{"compound": "HfNb3WC5", "space_group": "R3m, no. 160", "method": "HISS", "density of electronic states g(E) within roughly 0.4 eV on either side of the Fermi level [states/eV per atom]": 0.238}
{"compound": "Sn4Ge3Si3", "space_group": "Cm, no. 8", "method": "HISS", "remark": "doubtful: the average over energy may be far from the value at the Fermi level itself, and can even change the other way", "density of electronic states g(E) within roughly 0.4 eV on either side of the Fermi level [states/eV per atom]": 0.075}
{"compound": "Sc2NiAg", "space_group": "P4/mmm, no. 123", "method": "HSE", "density of electronic states g(E) within roughly 0.4 eV on either side of the Fermi level [states/eV per atom]": 0.574}
{"compound": "HfMnPd6", "space_group": "P63/mmc", "method": "MGGAC", "density of electronic states g(E) within roughly 0.4 eV on either side of the Fermi level [states/eV per atom]": 0.622, "spin polarization around the Fermi energy [%]": 1.50, "maximum local spin moment [μB]": 4.177}
{"compound": "Hf3ZrS5Te3", "space_group": "P3m1", "system": "Sb substituting for Te (site 3 of 3), 1 in 12", "method": "rVV10", "density of electronic states g(E) within roughly 0.4 eV on either side of the Fermi level [states/eV per atom]": 0.254}
{"compound": "MnPd2Sn", "space_group": "Fm-3m, no. 225", "system": "Pb dopant on a Sn site, 1 in every 8 substituted", "method": "GGA-PBEsol", "density of electronic states g(E) within roughly 0.4 eV on either side of the Fermi level [states/eV per atom]": 0.479, "spin polarization around the Fermi energy [%]": -20.73, "net spin magnetisation per cell [μB]": 33.01, "maximum local spin moment [μB]": 3.968}
{"compound": "Sc16Se15N", "space_group": "Im-3m, no. 229", "method": "r²SCAN", "density of electronic states g(E) within roughly 0.4 eV on either side of the Fermi level [states/eV per atom]": 0.593}
{"compound": "Ti3Nb3Ge4", "space_group": "Amm2", "method": "GGA-PBEsol", "density of electronic states g(E) within roughly 0.4 eV on either side of the Fermi level [states/eV per atom]": 0.455}